| Crystal | Symmetry | System | Method | Remark | Energy of formation [eV] |
|---|---|---|---|---|---|
| ScIr₂In | P4/mmm | Vac_{Sc}⁰, 32-atom cell, from the pure elements | r2SCAN | - | 4.97 |
| CaMg₆ZnO₈ | P4/mmm | Liᵢ⁰, 32-atom cell, from the pure elements | LAK | doubtful: it includes the strain energy of another functional's geometry | 4.26 |
| Ti₃InS₆ | R-3 | Vac_{Ti}⁰ (site 1 of 2), 40-atom cell, from the pure elements | r2SCAN | - | 5.09 |
| Mg₄Au₃Ga | P4/mmm | Au_{Ga}⁰, 32-atom cell, from the pure elements | r²SCAN+SOC | doubtful: it includes the strain energy of another functional's geometry | -1.15 |